Computed values

At the LDA level, a neutral O vacancy (2-fold site) in CsFeS2O8 [P-3] (36-atom cell) (remark: not the ground state) shows a net spin magnetic moment per cell of 15 μB and a maximum atom-resolved spin moment of 4.136 μB. According to HSE12, a nanosheet of Zr3S2Se3Te has an electron affinity χ of 4.86 eV.